Simulation summary

Within MPB, on r2SCAN+rVV10 with the gap of HSE06, W3MoSe8 [P-6m2] (remark: the shortest wavelength that was tried) is found to have a shortest wavelength with anomalous dispersion in a waveguide of 965 nm. Ge4S3Se [#2] was studied in Boltzmann equation in r2SCAN+D4, where its relative coherence contribution to the lattice thermal conductivity at room temperature (BTE, r2SCAN) equals 4.00 %, its mean κ_lat at room temperature obtained by solving the phonon Boltzmann equation with r2SCAN force constants equals 3.98 W m-1 K-1, its average frequency-normalised phonon broadening at room temperature from r2SCAN including dispersion interactions equals 1.2 %, its lattice thermal conductivity along the least conductive direction at room temperature (BTE, r2SCAN) equals 1.12 W m-1 K-1 and its lattice thermal conductivity anisotropy κ_max/κ_min at room temperature (dispersion-corrected r2SCAN) equals 6.7. Within G0W0 from r2SCAN, O2PdRb2 [#71] is found to have an offset of the lowest direct bandgap above the fundamental bandgap in one-shot GW before excitonic corrections of 0.23 eV. GeInSe [#166] was studied in vdW-DF3-opt2, where its net magnetization equals 0.00 Bohr magnetons per atom. NaCl-type BaPo was studied in HSE06 hybrid DFT, where its formation energy equals -1.84 eV/atom. Cu2GeSTe3Zn [#8] was studied in HSE06 hybrid DFT, where its calculated lowest direct bandgap equals 0.66 eV. Sr2MgAl7 [P-4m2] was studied in phonons alone in r2SCAN, at 300 K, where its electronic mean free path ℓ at room temperature from r²SCAN, with any spin–orbit coupling correction included equals 18.7 nm and its resistivity due to electron-phonon scattering at room temperature equals 16.88 micro-ohm cm. A (110) slab of AgCuGa2S2Te2 [#5] was studied in r2SCAN+rVV10, where its specific surface energy equals 0.40 J/m2. CdCu2GeS3Te [#8] was studied in HSE06 hybrid DFT, where its calculated lowest direct bandgap equals 1.26 eV, its D_calc equals 5.04 g/cm^3 and its formation energy with respect to competing phases equals 32 meV/atom. Within r2SCAN, from the Fermi surface, S3SbSc4 [#194] is found to have an average plasma frequency of 3.43 eV. clinohedrite (CaZnSiO4·H2O) was studied in r2SCAN meta-GGA, where its D_calc equals 3.35 g/cm^3, its formation energy with respect to competing phases equals -11 meV/atom and its atomisation energy per atom equals 5.00 eV/atom. Measurements on it find a density of 3.3 g/cm³ (clinohedrite, single crystal). Within an independent-particle absorption spectrum (r2SCAN+U, shifted to HSE06's gap), Pr2CuFeO6 [P21/c] (gap: HSE06, wavelength: 589, thickness: 30) (remark: 4f levels left out) is found to have a calculated absorption onset offset E_onset − E_g of 0.43 eV, a RI at 589 nm of 3.31 and a birefringence (λ = 589 nm) of 0.552.